First-principles data

formula & space group & functional & net moment [μB per atom] \\
\hline
GaTeCl & Pnnm & r²SCAN+D4 & 0.00 \\
rhombohedral AgSbPoI2 & #160 & HSE06+D3 & 0.00 \\
YB3O6 & P-6m2 & r²SCAN & 0.00 \\
CsSnI$_2$Cl & Pnma, orthorhombic & r²SCAN+rVV10 & 0.00 \\
PbSb$_2$Se$_2$S$_2$ & R$\bar{3}$m, rhombohedral & r²SCAN+rVV10 & 0.00 \\
KAuO$_2$ (potassium aurate(III)) & Cmcm, orthorhombic & HSE06 & 0.00 \\
Li4CeSn2 & R-3m & r²SCAN+rVV10 & 0.00 \\
InGeSbO$_6$ & P312, trigonal & r²SCAN & 0.00 \\
Sr$_3$O(O$_2$)$_2$ & I4/mmm, tetragonal & r²SCAN & 0.00 \\
BaGaH5 & Pmn21 & r²SCAN & 0.00 \\
potassium sodium gold phosphide KNa$_2$Au$_3$P$_2$ & R$\bar{3}$m, rhombohedral & optB86b-vdW & 0.00 \\
Zn$_2$P$_2$Se$_6$ (zinc phosphorus triselenide) & R$\bar{3}$, rhombohedral & rev-vdW-DF2 & 0.00 \\
rubidium thallium bismuth sulfide RbTlBi$_2$S$_4$ & R$\bar{3}$m, rhombohedral & r²SCAN & 0.00 \\
alpha-lithium metaaluminate & - & HSE06 & 0.00 \\
potassium barium copper arsenide KBaCu$_4$As$_4$ & Cmmm, orthorhombic & r²SCAN+rVV10 & 0.00 \\
Ge$_3$(BO$_3$)$_2$ & R$\bar{3}$c, rhombohedral & r²SCAN+rVV10 & 0.00 \\
GeSb (germanium antimonide) & Fm$\bar{3}$m, cubic & PBEsol & 0.00 \\
calcium zirconium nitride CaZr$_2$N$_3$ & Immm, orthorhombic & PBEsol & 0.00 \\
potassium actinium niobium oxide K$_2$AcNb$_2$O$_7$ & I4/mmm, tetragonal & r²SCAN & 0.00 \\
calcium iridium silicide CaIrSi$_3$ & I4mm, tetragonal & r²SCAN & 0.00 \\
CrRh2Zn & Fm-3m & PBE & 0.00 \\
silver titanium chloride Ag$_2$TiCl$_6$ & P$\bar{3}$1m, trigonal & r²SCAN+rVV10 & 0.00 \\
MgHfBi intermetallic & P4/nmm, tetragonal & r²SCAN & 0.00 \\
LiCuSn & P63/mmc & PBE & 0.00 \\
NaTiO(AsO$_4$) & Cc, monoclinic & PBEsol & 0.00 \\
sodium yttrium zinc selenide NaYZnSe$_3$ & R3m, rhombohedral & r²SCAN+rVV10 & 0.00 \\
magnesium palladium copper silicide MgPdCuSi & F$\bar{4}$3m, cubic & r²SCAN & 0.00 \\
lanthanum scandium silicide La$_2$ScSi$_2$ & P4/mbm, tetragonal & r²SCAN+rVV10 & 0.08 \\
cubic CsGeBr3 & Pm-3m & r²SCAN & 0.00 \\
BiAsO$_3$ & Pna2$_1$, orthorhombic & PBEsol & 0.00 \\
zinc gold bromide ZnAu$_2$Br$_4$ & Ima2, orthorhombic & r²SCAN+rVV10 & 0.00 \\
Na$_2$Ti$_2$OTe$_2$ & I4/mmm, tetragonal & r²SCAN+rVV10 & 0.00 \\